Simulation summary

gallium(III) nitride (GaN), manganese–lithium defect pair (MnGa–LiGa), charge 0, spin 1, about Cs symmetry, nucleus: Mn with 4 N at 1.71 to 1.84 Å, part of the defect and with the most spin | DD-PBE0 on HSE06 geometries (remark: transition-metal guests' couplings missed their lab check; the orbital term is left out, and may be large) | isotropic hyperfine constant a of ⁵⁵Mn -81.7 MHz | ⁵⁵Mn anisotropic hyperfine coupling b (A∥ = a + 2b) -25.2 MHz